Computed values

Q: What does DFT-LDA give for Sc₄InN₅ in C2/m (remark: doubtful: it includes the strain energy of another functional's geometry)?
A: The formation energy is -1.83 eV atom⁻¹.

Q: What does r2SCAN meta-GGA give for Ni₂GeSi(110) surface in Pmm2 (4.6 Å film)?
A: The calculated band gap is 0.00 eV.

Task: estimate the vdW-DF result for V2MoRu in Fm-3m.
Answer: N(E) within ~0.4 eV of EF 0.683 states/eV per atom

Task: estimate the r2SCAN meta-GGA result for pyrite-type RhTe₂(001) surface (6.4 Å film).
Answer: electron work function 4.66 eV

Q: What does PBE+D3(BJ) give for InGaSe₂ in P-3m1?
A: The unit-cell parameter a is 3.893 Å, the c lattice constant is 16.41 Å, the density is 5.279 g/cc, the average distance from each atom to its closest neighbor is 2.572 Å and the mean interlayer distance is 8.206 Å.

Q: What does PBE+D3(BJ) give for substitutional antimony on the tellurium site in Sn₂S₃Te in P3m1 (1 in 4)?
A: The N(E) within ~0.4 eV of EF is 0.270 states/eV per atom.

Q: What does DFT (PBEsol) give for a neutral rhodium-on-copper antisite defect (3-fold site) in CuRh₂N₂Cl₂ in R3m (28-atom cell, from the pure elements)?
A: The E_form is 0.30 eV.

Task: estimate the DFT (PBE) result for Mg₂CdO₃(10-10) surface in P-3m1 (8.1 Å film).
Answer: electron work function 3.71 eV

Task: estimate the PET-OMAD-S (machine-learned potential) result for Sb₄Sn₇Ge in P2 (remark: doubtful: the cell and its end members may not have kept one structure).
Answer: mixing energy relative to SbSn₂ and SbGe₂ in the P2 structure 3.361 meV per atom

Task: estimate the DFT-LDA result for Ti₂HfCN₂(10-10) surface in P-3m1 (8.0 Å film).
Answer: surface energy per unit area 3.51 J/m2

Task: estimate the DFT (PBEsol) result for chalcopyrite CuGaSe₂(110) surface (4.0 Å film).
Answer: valence band maximum below the vacuum level 5.61 eV

As measured, HgTe (F-43m) has a bulk modulus of 42.3 GPa (zincblende).
Task: estimate the PET-MAD-S 1.6 (machine-learned potential) result for zinc-blende HgTe.
Answer: compression modulus 38 GPa

Task: estimate the PET-MAD-S 1.6 (machine-learned potential) result for Mo₃Al(010) surface in Immm (4.4 Å film).
Answer: surface energy per unit area 2.57 J/m2

Task: estimate the DFT (PBE) result for the neutral magnesium vacancy in MgZn₂S₂Se in P3m1 (24-atom cell, from the pure elements).
Answer: E_form 5.22 eV

Task: estimate the r2SCAN meta-GGA result for substitutional indium on the tin site (site 1 of 4) in Sn₄GeSi₃ in R3m (under +1% of biaxial strain in the (0001) plane, 6.25% In).
Answer: N(E) within ~0.4 eV of EF 0.155 states/eV per atom

Task: estimate the r2SCAN meta-GGA result for Fe₃Co₄Ni₅ in Pmmm.
Answer: N(E) within ~0.4 eV of EF 0.658 states/eV per atom, electron spin polarization in an energy window around EF -58.43 % and maximum spin magnetic moment on a single atom 3.063 μ_B